## Co₃Ag₂Cu₂ (I4mm, #107)
EAM (force field) results
shear modulus (Hill average): 42.03 GPa
Young's modulus (Hill average): 114.1 GPa
elastic constant C11: 197.9 GPa
elastic constant C12: 77.98 GPa
elastic constant C13: 121.5 GPa
elastic constant C33: 158.2 GPa

## MgGa2SeSTe2 (P1)
GGA-PBEsol results
shear modulus (Hill average): 16.97 GPa
Young's modulus (Hill average): 43.31 GPa
highest zone-centre vibration of the computed cell: 328.9 cm⁻¹
energy of mixing from MgGa2Se2Te2 and MgGa2S2Te2 in the P1 structure: 0.722 meV/atom
Poisson's ratio (Hill average): 0.276
longitudinal speed of sound in a polycrystal: 3.456 km/s

## ZnHgGe₂P₂As₂ (P1, #1)
r2SCAN meta-GGA results
shear modulus (Hill average): 41.84 GPa
Young's modulus (Hill average): 105.3 GPa
highest zone-centre vibration of the computed cell: 374.8 cm⁻¹
Poisson's ratio (Hill average): 0.259
longitudinal speed of sound in a polycrystal: 4.726 km/s
transverse speed of sound in a polycrystal: 2.697 km/s

## Nb₄GaC₂P (P6̄m2, #187)
PET-OMAD-S (machine-learned potential) results
shear modulus (Hill average): 106.5 GPa
Young's modulus (Hill average): 267.9 GPa
elastic constant C11: 301.3 GPa
elastic constant C12: 97.20 GPa
elastic constant C13: 147.3 GPa
elastic constant C33: 278.0 GPa

## Zn₂PAt (I4̄2d, #122)
PET-MAD-S 1.6 (machine-learned potential) results
shear modulus (Hill average): 19.64 GPa
Young's modulus (Hill average): 51.12 GPa
elastic constant C11: 58.98 GPa
elastic constant C12: 30.74 GPa
elastic constant C13: 35.66 GPa
elastic constant C33: 65.71 GPa

## In₆GaAs₂PSb₄ (Cm, #8)
PET-MAD-S 1.6+D3(BJ) (machine-learned potential) results
shear modulus (Hill average): 24.15 GPa
Young's modulus (Hill average): 62.49 GPa
highest zone-centre vibration of the computed cell: 317.0 cm⁻¹
energy of mixing from In6GaAs3Sb4 and In6GaP3Sb4 in the Cm structure: -1.859 meV/atom
Poisson's ratio (Hill average): 0.293
Vickers hardness (empirical estimate): 3.647 GPa

## CsLiTlBi (R3m, #160)
PET-MAD-S 1.6 (machine-learned potential) results
shear modulus (Hill average): 10.03 GPa
Young's modulus (Hill average): 25.27 GPa
elastic constant C11: 33.16 GPa
elastic constant C12: 12.88 GPa
elastic constant C13: 9.64 GPa
elastic constant C33: 28.42 GPa

## Ti₃Ni₂Si₄ (C2/m, #12)
MACE-MPA-0 (machine-learned potential) results
shear modulus (Hill average): 73.43 GPa
Young's modulus (Hill average): 188.6 GPa
Poisson's ratio (Hill average): 0.284
longitudinal speed of sound in a polycrystal: 6.945 km/s
transverse speed of sound in a polycrystal: 3.812 km/s
elastic Debye temperature: 529.7 K

## Ba3Sr3BiSb2Cl3 (Cm)
PET-MAD-S 1.6 (machine-learned potential) results
shear modulus (Hill average): 10.87 GPa
Young's modulus (Hill average): 28.05 GPa
highest zone-centre vibration of the computed cell: 140.8 cm⁻¹
energy of mixing from BaSrSbCl and BaSrBiCl in the R3m structure: 1.459 meV/atom
Poisson's ratio (Hill average): 0.290
longitudinal speed of sound in a polycrystal: 2.864 km/s

## AgIn₂SbTe₂ (I4̄m2, #119)
GGA-PBEsol results
shear modulus (Hill average): 15.97 GPa
Young's modulus (Hill average): 42.70 GPa
elastic constant C11: 69.44 GPa
elastic constant C12: 24.98 GPa
elastic constant C13: 36.99 GPa
elastic constant C33: 56.76 GPa

## ZrNbSi (Pnma, #62)
PET-OMAD-S (machine-learned potential) results
shear modulus (Hill average): 75.49 GPa
Young's modulus (Hill average): 192.3 GPa
Poisson's ratio (Hill average): 0.274
longitudinal speed of sound in a polycrystal: 6.028 km/s
transverse speed of sound in a polycrystal: 3.365 km/s
elastic Debye temperature: 428.7 K

## TiNi12Sb3 (P4/mmm)
SevenNet-l3i5 (machine-learned potential) results
shear modulus (Hill average): 59.56 GPa
Young's modulus (Hill average): 160.6 GPa
elastic constant C11: 241.8 GPa
elastic constant C12: 138.1 GPa
elastic constant C13: 147.2 GPa
elastic constant C33: 235.4 GPa

## Y5AgSe2S2 (C2/m)
PET-MAD-S 1.6 (machine-learned potential) results
shear modulus (Hill average): 34.30 GPa
Young's modulus (Hill average): 89.54 GPa
highest zone-centre vibration of the computed cell: 263.1 cm⁻¹
energy of mixing from Y5AgSe4 and Y5AgS4 in the C2/m structure: 2.645 meV/atom
Poisson's ratio (Hill average): 0.305
longitudinal speed of sound in a polycrystal: 4.716 km/s

## Sc₅ZrRh₆ (Cmmm, #65)
PET-OMAD-S (machine-learned potential) results
shear modulus (Hill average): 42.84 GPa
Young's modulus (Hill average): 117.0 GPa
Poisson's ratio (Hill average): 0.365
longitudinal speed of sound in a polycrystal: 5.051 km/s
transverse speed of sound in a polycrystal: 2.329 km/s
elastic Debye temperature: 307.7 K

## La3RhAu (Cmcm)
PET-MAD-S 1.6 (machine-learned potential) results
shear modulus (Hill average): 12.24 GPa
Young's modulus (Hill average): 33.74 GPa
Poisson's ratio (Hill average): 0.379
longitudinal speed of sound in a polycrystal: 2.771 km/s
transverse speed of sound in a polycrystal: 1.224 km/s
elastic Debye temperature: 133.7 K

## Ba₂MnO₃ (C2/c, #15)
GGA-PBEsol results
remark: not the ground state
shear modulus (Hill average): 34.66 GPa
Young's modulus (Hill average): 91.01 GPa
largest spin moment on one atom: 3.776 μB
Poisson's ratio (Hill average): 0.313

## Ba₃SiGe₂O₉ (R3̄m, #166)
rigid-ion Morse (force field) results
shear modulus (Hill average): 71.44 GPa
Young's modulus (Hill average): 182.1 GPa
elastic constant C11: 224.2 GPa
elastic constant C12: 90.49 GPa
elastic constant C13: 58.03 GPa
elastic constant C33: 360.9 GPa

## Sr4ZnCdGe4O2S12 (P-4)
HSE06 hybrid DFT results
shear modulus (Hill average): 20.81 GPa
Young's modulus (Hill average): 54.00 GPa
energy of mixing from Sr2ZnGe2OS6 and Sr2CdGe2OS6 in the P-421m structure: 0.991 meV/atom
Poisson's ratio (Hill average): 0.298
longitudinal speed of sound in a polycrystal: 4.488 km/s
transverse speed of sound in a polycrystal: 2.408 km/s

## Zr3AuC (Cmcm)
MACE-MPA-0 (machine-learned potential) results
shear modulus (Hill average): 55.18 GPa
Young's modulus (Hill average): 146.2 GPa
Poisson's ratio (Hill average): 0.325
longitudinal speed of sound in a polycrystal: 4.911 km/s
transverse speed of sound in a polycrystal: 2.501 km/s
elastic Debye temperature: 317.4 K

## Ta₅WAu₂ (P4̄m2, #115)
EAM (force field) results
shear modulus (Hill average): 60.47 GPa
Young's modulus (Hill average): 164.8 GPa
highest zone-centre vibration of the computed cell: 210.2 cm⁻¹
energy of mixing from W3Au and Ta3Au in the Pm-3n structure: -5.888 meV/atom
Poisson's ratio (Hill average): 0.362
longitudinal speed of sound in a polycrystal: 4.108 km/s

## Hf₆ZrNbN₈ (P3m1, #156)
PET-OMAD-S (machine-learned potential) results
shear modulus (Hill average): 147.1 GPa
Young's modulus (Hill average): 369.2 GPa
elastic constant C11: 458.5 GPa
elastic constant C12: 159.2 GPa
elastic constant C13: 139.0 GPa
elastic constant C33: 471.9 GPa

## Ti2TaMo2 (R-3m)
MACE-MPA-0 (machine-learned potential) results
shear modulus (Hill average): 66.48 GPa
Young's modulus (Hill average): 178.6 GPa
elastic constant C11: 272.9 GPa
elastic constant C12: 141.0 GPa
elastic constant C13: 152.7 GPa
elastic constant C33: 267.2 GPa

## Fe2SiGe (P4/mmm)
MACE-MPA-0 (machine-learned potential) results
shear modulus (Hill average): 111.2 GPa
Young's modulus (Hill average): 294.0 GPa
energy of mixing from FeSi and FeGe in the Pm-3m structure: 35.54 meV/atom
Poisson's ratio (Hill average): 0.322
longitudinal speed of sound in a polycrystal: 7.247 km/s
transverse speed of sound in a polycrystal: 3.713 km/s

## Hf₂TiSiC₄ (P3m1, #156)
GGA-PBEsol results
shear modulus (Hill average): 47.64 GPa
Young's modulus (Hill average): 130.5 GPa
elastic constant C11: 246.0 GPa
elastic constant C12: 120.2 GPa
elastic constant C13: 131.2 GPa

## Ti₄Pt₃NiGe₄ (P4̄m2, #115)
GGA-PBEsol results
shear modulus (Hill average): 68.72 GPa
Young's modulus (Hill average): 181.0 GPa
elastic constant C11: 260.9 GPa
elastic constant C12: 92.29 GPa

## Fe3Sn (Fm-3m)
MACE-MPA-0 (machine-learned potential) results
shear modulus (Hill average): 50.46 GPa
Young's modulus (Hill average): 137.1 GPa
elastic constant C11: 191.0 GPa
elastic constant C12: 146.0 GPa
elastic constant C44: 85.91 GPa
Poisson's ratio (Hill average): 0.358

## Al₃N₂P (Cmc2₁, #36)
MACE-MPA-0 (machine-learned potential) results
shear modulus (Hill average): 63.52 GPa
Young's modulus (Hill average): 165.8 GPa
Poisson's ratio (Hill average): 0.305
Vickers hardness (empirical estimate): 9.592 GPa
longitudinal speed of sound in a polycrystal: 8.838 km/s
transverse speed of sound in a polycrystal: 4.679 km/s

## Sr4AgPtPd6Al8 (I-42m)
PET-OMat-S (machine-learned potential) results
shear modulus (Hill average): 18.95 GPa
Young's modulus (Hill average): 52.38 GPa
highest zone-centre vibration of the computed cell: 300.8 cm⁻¹
energy of mixing from Sr2PtPd3Al4 and Sr2AgPd3Al4 in the P-4m2 structure: -2.129 meV/atom
Poisson's ratio (Hill average): 0.382
longitudinal speed of sound in a polycrystal: 4.052 km/s

## Cd2HgO3 (Imm2)
GGA-PBEsol results
shear modulus (Hill average): 10.75 GPa
Young's modulus (Hill average): 31.16 GPa
Poisson's ratio (Hill average): 0.449
longitudinal speed of sound in a polycrystal: 3.854 km/s
transverse speed of sound in a polycrystal: 1.173 km/s
elastic Debye temperature: 155.5 K

## BaZn2O3 (Immm)
MACE-MPA-0 (machine-learned potential) results
shear modulus (Hill average): 48.91 GPa
Young's modulus (Hill average): 127.1 GPa
Poisson's ratio (Hill average): 0.299

## NiIrCu₁₂ (P1̄, #2)
MACE-MPA-0 (machine-learned potential) results
shear modulus (Hill average): 52.13 GPa
Young's modulus (Hill average): 139.8 GPa
highest zone-centre vibration of the computed cell: 233.5 cm⁻¹
energy of mixing from NiCu6 and IrCu6 in the C2/m structure: -3.048 meV/atom
Poisson's ratio (Hill average): 0.341
longitudinal speed of sound in a polycrystal: 4.671 km/s

## ZrTeSe₄ (P2/m, #10)
SevenNet-0+D3(BJ) (machine-learned potential) results
shear modulus (Hill average): 8.04 GPa
Young's modulus (Hill average): 21.63 GPa
Poisson's ratio (Hill average): 0.344